Computed values

## Mo3Al [Pm-3n], sodium diffusing by the vacancy mechanism, on Mo's site, paired with a vacancy of Mo, rich limits set by the pure elements or spontaneous vacancies, ignoring other compounds
optB86b-vdW on r2SCAN geometries results
remark: the same calculation in r2SCAN missed its lab check; an upper bound; diffusion in real samples may be far faster
activation energy of diffusion with equilibrium vacancies (Mo-rich): 5.60 eV
activation energy of diffusion with equilibrium vacancies (Al-rich): 5.30 eV

## RuTi [Pm-3m], K migration by the vacancy mechanism, on Ti's site, paired with a vacancy of Ti, rich limits set by the pure elements or spontaneous vacancies, ignoring other compounds
optB86b-vdW on r2SCAN geometries results
remark: the same calculation in r2SCAN missed its lab check; may not be converged with the cell's size; an upper bound; diffusion in real samples may be far faster
activation energy of diffusion with equilibrium vacancies (Ru-rich): 4.53 eV
activation energy of diffusion with equilibrium vacancies (Ti-rich): 6.06 eV

## TiSi [Pnma], gallium diffusing by the vacancy mechanism, on Si's site, paired with a vacancy of Si, axes b < c < a, rich limits set by the pure elements or spontaneous vacancies, ignoring other compounds
DFT (r2SCAN) results
remark: this method missed its lab check; diffusion in real samples may be far faster
activation energy of diffusion with equilibrium vacancies (Ti-rich): 4.21 eV
activation energy of diffusion with equilibrium vacancies (Si-rich): 5.82 eV

## Ni2Si [Pnma], Li migration by the vacancy mechanism, on Ni's site, paired with a vacancy of Ni, axes b < a < c, rich limits set by the pure elements or spontaneous vacancies, ignoring other compounds
RPBE on r2SCAN geometries results
remark: the same calculation in r2SCAN missed its lab check; diffusion in real samples may be far faster
activation energy of diffusion with equilibrium vacancies (Ni-rich): 2.24 eV
activation energy of diffusion with equilibrium vacancies (Si-rich): 1.47 eV

## TiSi2 [Cmcm], Rh migration by the vacancy mechanism, on Si's site, paired with a vacancy of Si, axes a < c < b, rich limits set by the pure elements or spontaneous vacancies, ignoring other compounds
DFT (r2SCAN) results
remark: this method missed its lab check; diffusion in real samples may be far faster
activation energy of diffusion with equilibrium vacancies (Ti-rich): 1.39 eV
activation energy of diffusion with equilibrium vacancies (Si-rich): 2.09 eV

## Ru2Al3 [I4/mmm], Zn migration by the vacancy mechanism, on Al's site, paired with a vacancy of Al, rich limits set by the pure elements or spontaneous vacancies, ignoring other compounds
optB86b-vdW on r2SCAN geometries results
remark: the same calculation in r2SCAN missed its lab check; an upper bound; diffusion in real samples may be far faster
activation energy of diffusion with equilibrium vacancies (Ru-rich): 2.66 eV
activation energy of diffusion with equilibrium vacancies (Al-rich): 3.78 eV